Calculated properties

Q: What does HSE06 hybrid DFT give for hexagonal RbGeBi (P63mc, no. 186) (remark: doubtful: it includes the strain energy of another functional's geometry)?
A: The enthalpy of formation is -0.17 eV atom⁻¹.

Q: What does revTPSS give for orthorhombic TiCuAg3Al (Amm2, no. 38) (remark: doubtful: it includes the strain energy of another functional's geometry)?
A: The enthalpy of formation is -0.05 eV atom⁻¹.

Task: estimate the r2SCAN+D4 result for hexagonal ordered Rb2K0.5Na0.5Sb (P-6m2, no. 187) (remark: doubtful: it includes the strain energy of another functional's geometry).
Answer: enthalpy of formation -0.51 eV atom⁻¹

Q: What does r2SCAN meta-GGA give for Sc6BC (P2/m)?
A: The enthalpy of formation is -0.19 eV atom⁻¹.

Task: estimate the optB88-vdW result for tetragonal HfIrSi5 (P4/mmm, no. 123) (remark: doubtful: it includes the strain energy of another functional's geometry).
Answer: enthalpy of formation 0.13 eV atom⁻¹

Task: estimate the DFT (PBEsol) result for orthorhombic CeRuCr (Imma, no. 74) (remark: not the ground state; doubtful).
Answer: enthalpy of formation -0.06 eV atom⁻¹

Task: estimate the BEEF-vdW result for cubic RhRu7 (Fm-3m, no. 225).
Answer: enthalpy of formation 0.09 eV atom⁻¹

Q: What does vdW-DF-C09 give for Sb3N5 (C2/c) (remark: doubtful: it includes the strain energy of another functional's geometry)?
A: The enthalpy of formation is 0.94 eV atom⁻¹.

Task: estimate the rSCAN result for CsBH2F2 (P-4m2) (Pmm2 order with 67% unlike pairs) (remark: doubtful: it includes the strain energy of another functional's geometry).
Answer: enthalpy of formation -1.76 eV atom⁻¹

Task: estimate the DFT-LDA result for monoclinic ordered Zr0.5Ti0.5N (C2, no. 5) (remark: doubtful: it includes the strain energy of another functional's geometry).
Answer: enthalpy of formation -2.35 eV atom⁻¹

Q: What does rVV10 give for hexagonal VMnCo6 (P-6m2, no. 187)?
A: The enthalpy of formation is -0.06 eV atom⁻¹.

Q: What does optB88-vdW give for rhombohedral Ga3Se4 (R-3m, no. 166) (remark: doubtful: it includes the strain energy of another functional's geometry)?
A: The enthalpy of formation is -0.46 eV atom⁻¹.

Q: What does PBEsol+D3 give for Mg2ZnSn3O6 (Cm) (remark: doubtful: it includes the strain energy of another functional's geometry)?
A: The enthalpy of formation is -1.69 eV atom⁻¹.

Task: estimate the SCAN result for LaV2B2 (I4/mmm) (remark: doubtful: it includes the strain energy of another functional's geometry).
Answer: enthalpy of formation -0.18 eV atom⁻¹

Task: estimate the DFT-LDA result for In2NbSbO8 (P2).
Answer: enthalpy of formation -2.27 eV atom⁻¹

Task: estimate the DFT (PBEsol) result for cubic LaNiO3.
Answer: enthalpy of formation -2.28 eV atom⁻¹

Q: What does HSE06 hybrid DFT give for CsNa2Cl3 (P-3m1)?
A: The enthalpy of formation is -1.92 eV atom⁻¹.

Q: What does HSE06 hybrid DFT give for trigonal B4Al2PSb5 (P3m1, no. 156) (remark: doubtful: it includes the strain energy of another functional's geometry)?
A: The enthalpy of formation is 0.17 eV atom⁻¹.

Q: What does AM05 give for hexagonal Zn3PdGa3Sn2 (P-62m, no. 189) (remark: doubtful: it includes the strain energy of another functional's geometry)?
A: The enthalpy of formation is -0.06 eV atom⁻¹.

Q: What does r2SCAN+D3(BJ) give for trigonal SnSeS (P3m1, no. 156)?
A: The enthalpy of formation is -0.50 eV atom⁻¹.

Q: What does MS-PBEl give for FePbGe (P4/mbm) (remark: doubtful: it includes the strain energy of another functional's geometry)?
A: The enthalpy of formation is 0.21 eV atom⁻¹.

Task: estimate the HSE06 hybrid DFT result for Lu5SbBi4 (I4/m) (remark: doubtful: it includes the strain energy of another functional's geometry).
Answer: enthalpy of formation -1.01 eV atom⁻¹

Task: estimate the HSE06 hybrid DFT result for tetragonal Mg3NbAu4 (P4/mmm, no. 123).
Answer: enthalpy of formation -0.43 eV atom⁻¹

Q: What does AM05 give for tetragonal ordered Mg0.8Zn0.2Se0.2Te0.8 (I-4m2, no. 119)?
A: The enthalpy of formation is -0.77 eV atom⁻¹.

Q: What does DFT (PBEsol) give for orthorhombic Cu2ZnGeS3Te (Aem2, no. 39)?
A: The enthalpy of formation is -0.36 eV atom⁻¹.

Task: estimate the RPA@r2SCAN result for LiAl2B6 (P6/mmm).
Answer: enthalpy of formation -0.16 eV atom⁻¹

Q: What does PET-MAD-S 1.6 (machine-learned potential) give for hexagonal LaAu3Al2 (P6/mmm, no. 191)?
A: The enthalpy of formation is -0.63 eV atom⁻¹.

Task: estimate the BEEF-vdW result for TlCuSe (P4/nmm).
Answer: enthalpy of formation -0.25 eV atom⁻¹
In the lab, it shows a formation enthalpy of -80.5 kJ/mol (298 K, EMF).

Task: estimate the HSE06 hybrid DFT result for tetragonal Sr4PBiS (I4mm, no. 107).
Answer: enthalpy of formation -1.25 eV atom⁻¹

Task: estimate the DFT (PBEsol) result for orthorhombic Na2SnI4 (Cmmm, no. 65).
Answer: enthalpy of formation -1.13 eV atom⁻¹

Q: What does HSE06 hybrid DFT give for rhombohedral LuGaF6 (R-3, no. 148)?
A: The enthalpy of formation is -3.53 eV atom⁻¹.

Q: What does PET-OMat-S (machine-learned potential) give for tetragonal Pd9InSn2 (P4/mmm, no. 123)?
A: The enthalpy of formation is -0.50 eV atom⁻¹.